Simulation summary

## IrO6Sr3Y (space group R-3c, #167)
r2SCAN meta-GGA results
average Sr Bader charge: 1.58 e
average Y Bader charge: 2.08 e
average Ir Bader charge: 1.22 e
average O Bader charge: -1.34 e

## Co2MgP (space group Pnma, #62)
r2SCAN meta-GGA results
Co–P nearest-neighbor distance: 2.25 Å
Mg–P nearest-neighbor distance: 2.54 Å